[r2SCAN+rVV10] Fm-3m Ag(111) on P312 SrGeTeO6(0001): shortest distance across the interface = 2.78 Å, potential step due to the interface dipole = 2.22 eV
[r2SCAN+rVV10 with HSE06 band edges] R-3m MgCN2(01-12) on P63/mmc MoSe2(0001): VBO (MgCN2 − MoSe2) = -0.789 eV, CBO (MgCN2 − MoSe2) = 2.84 eV
[dielectric-dependent PBE0] Tb2O3/4H-SiC (remark: a learned potential made the glass; 4f levels left out): calculated electronic band gap of the insulating layer = 5.16 eV
[r2SCAN+rVV10] MgTe2 (100) [Pa-3] covered by Cu2GeTe3 (010) [Imm2]: shortest distance across the interface = 2.57 Å, potential step due to the interface dipole = 0.0423 eV
[dielectric-dependent PBE0] Si0.5Ta0.5O1.93N0.21/4H-SiC (remark: a learned potential made the glass): calculated electronic band gap of the insulating layer = 6.15 eV
[r2SCAN+rVV10 with HSE06 band edges] Fm-3m Rh(111) on P-4m2 InGaP2(100) [zincblende (110)] (remark: this method failed a lab check: a barrier's change between two metals on one substrate): E_c − E_F at the interface = 0.424 eV, E_F − E_v at the interface = 1.36 eV
[r2SCAN+rVV10] Al2O3 (0001) [R-3c] covered by NaBr (110) [Fm-3m]: interfacial work of separation = 1.02 J/m², shortest distance across the interface = 2.30 Å, potential step due to the interface dipole = 0.326 eV
[r2SCAN+rVV10] Ru (10-10) [P63/mmc] covered by Cu3Al (100) [Pmmn], fit 3: interfacial work of separation = 4.65 J/m², shortest distance across the interface = 2.53 Å, contact potential across the interface = 0.0346 eV
[r2SCAN+rVV10] BiOF (001) [P4/nmm] covered by PbS (100) [Fm-3m]: interfacial work of separation = 0.424 J/m², shortest distance across the interface = 2.70 Å, potential step due to the interface dipole = 0.0929 eV
[HSE06 with spin–orbit coupling] AlxGa1−xN (x = 0.25)/AlN on Al0.25Ga0.75N(0001) (remark: this method failed a lab check: barrier for holes): VBO (Al0.25Ga0.75N − AlN) = 0.358 eV
[HSE06 with spin–orbit coupling] ZnSe/AlAs on Ge(110) (remark: this method failed a lab check: barrier for electrons): CBO (AlAs − ZnSe) = 0.175 eV
[r2SCAN+rVV10] SiB3 (010) [Imma] covered by BaCu2O2 (112) [I41/amd]: interfacial work of separation = 2.97 J/m², shortest distance across the interface = 1.53 Å, potential step due to the interface dipole = -1.63 eV
[r2SCAN+rVV10] AlGa3N4 (010) [Cm] [wurtzite (11-20)] covered by InGaP2 (100) [P-4m2] [zincblende (110)]: interfacial work of separation = 1.33 J/m², shortest distance across the interface = 1.76 Å, potential step due to the interface dipole = 0.459 eV
[r2SCAN+rVV10] Te3SeO8 (001) [P-1] covered by GaAs (110) [F-43m]: interfacial work of separation = 0.309 J/m², shortest distance across the interface = 1.93 Å, potential step due to the interface dipole = 0.385 eV
[r2SCAN+rVV10] HfIr3 (110) [Pm-3m] covered by W (110) [Pm-3n]: interfacial work of separation = 6.32 J/m², shortest distance across the interface = 2.53 Å, contact potential across the interface = -0.0557 eV
[r2SCAN+rVV10] Fm-3m Rh(111) on R3m MoS2(0001): shortest distance across the interface = 2.31 Å, potential step due to the interface dipole = 0.187 eV